Calculated properties

When Li2CdSiS4 (Pmn21) is calculated with r2SCAN meta-GGA, the average Bader charge of Li is 0.89 e, the average Bader charge of Cd is 0.96 e, the average Bader charge of Si is 2.72 e and the average Bader charge of S is -1.36 e.

We ran r²SCAN+rVV10 on KGdGeS4 (P21, #4) and found that its average Bader charge of K is 0.85 e, its average Bader charge of Gd is 1.96 e, its average Bader charge of Ge is 1.40 e and its average Bader charge of S is -1.05 e.

We ran r²SCAN+rVV10 on HgV2Te4 (C2/m) and found that its average Bader charge of Hg is 0.15 e, its average Bader charge of V is 1.12 e and its average Bader charge of Te is -0.60 e.

When Li2Sr8B20O36(B2O5)(OH)2 (P-1, #2) is calculated with r2SCAN meta-GGA, the average Bader charge of Li is 0.90 e, the average Bader charge of Sr is 1.69 e, the average Bader charge of H is 0.56 e, the average Bader charge of B is 2.43 e and the average Bader charge of O is -1.62 e.